Computed values

Ir1 Nb1 P1 (P-62m) was studied in PET-MAD-S 1.6 (machine-learned potential), where its shear modulus (VRH average) equals 102.9 GPa, its Hill-averaged Young's modulus equals 270.9 GPa, its elastic constant C<sub>11</sub> equals 450.5 GPa, its elastic constant C<sub>12</sub> equals 197.2 GPa, its elastic constant C<sub>13</sub> equals 168.9 GPa and its elastic constant C<sub>33</sub> equals 299.3 GPa.

NaRuF6 (P312) was studied in SevenNet-0 (machine-learned potential), where its shear modulus (VRH average) equals 6.92 GPa, its Hill-averaged Young's modulus equals 17.72 GPa, its elastic constant C<sub>11</sub> equals 19.24 GPa, its elastic constant C<sub>12</sub> equals 8.03 GPa, its elastic constant C<sub>13</sub> equals 10.36 GPa and its elastic constant C<sub>33</sub> equals 28.37 GPa.

Hf2 Sb1 W1 (P4/mmm) was studied in PET-OMat-S (machine-learned potential), where its shear modulus (VRH average) equals 51.89 GPa, its Hill-averaged Young's modulus equals 138.4 GPa, its elastic constant C<sub>11</sub> equals 212.7 GPa, its elastic constant C<sub>12</sub> equals 119.1 GPa, its elastic constant C<sub>13</sub> equals 94.72 GPa and its elastic constant C<sub>33</sub> equals 205.0 GPa.

MgTaAu2 (P4/mmm) was studied in SevenNet-l3i5 (machine-learned potential), where its shear modulus (VRH average) equals 13.51 GPa, its Hill-averaged Young's modulus equals 39.31 GPa, its elastic constant C<sub>11</sub> equals 149.1 GPa, its elastic constant C<sub>12</sub> equals 145.5 GPa, its elastic constant C<sub>13</sub> equals 135.6 GPa and its elastic constant C<sub>33</sub> equals 189.6 GPa.

Within DFT-HSE06, Ca2 O1 Sn1 Sr1 (P4/mmm) is found to have a shear modulus (VRH average) of 45.33 GPa, a Hill-averaged Young's modulus of 106.4 GPa, an elastic constant C<sub>11</sub> of 101.8 GPa, an elastic constant C<sub>12</sub> of 36.22 GPa, an elastic constant C<sub>13</sub> of 23.78 GPa and an elastic constant C<sub>33</sub> of 118.2 GPa.

Within DFT-PBEsol, Al1 Br5 Cs2 (P4/mmm) is found to have a shear modulus (VRH average) of 6.92 GPa, a Hill-averaged Young's modulus of 17.26 GPa, an elastic constant C<sub>11</sub> of 20.67 GPa, an elastic constant C<sub>12</sub> of 1.45 GPa and an elastic constant C<sub>13</sub> of 6.95 GPa.

Within DFT-PBEsol, Nb4As3P (C2) is found to have a shear modulus (VRH average) of 102.8 GPa, a Hill-averaged Young's modulus of 260.0 GPa, a maximum phonon frequency at Γ (simulation cell) of 354.6 cm⁻¹, a formation energy referenced to the I41md phases of NbAs and NbP of 10.57 meV per atom, a Poisson's ratio ν<sub>H</sub> in the Hill approximation of 0.264 and a speed of sound (longitudinal, polycrystalline) of 6.424 km s⁻¹.

Fe6 Ge2 La3 Si1 (C2/m) was studied in PET-OMat-S (machine-learned potential), where its shear modulus (VRH average) equals 36.41 GPa, its Hill-averaged Young's modulus equals 96.33 GPa, its maximum phonon frequency at Γ (simulation cell) equals 387.3 cm⁻¹, its formation energy referenced to the R-3m phases of LaFe<sub>2</sub>Si and LaFe<sub>2</sub>Ge equals -0.056 meV per atom, its Poisson's ratio ν<sub>H</sub> in the Hill approximation equals 0.323 and its speed of sound (longitudinal, polycrystalline) equals 4.544 km s⁻¹.